BaNiSn3 (I4mm)
functional: r2SCAN, with faces that a learned potential relaxed and DFT didn't
E_form of a 5 nm particle from MLFF-relaxed slabs not re-relaxed in DFT: -0.319 eV per atom

Zr2Si2TeS (P4mm), face: (0 0 1)
functional: r2SCAN+rVV10, with faces that a learned potential relaxed and DFT didn't
E_form of a 5 nm particle from MLFF-relaxed slabs not re-relaxed in DFT: -0.960 eV per atom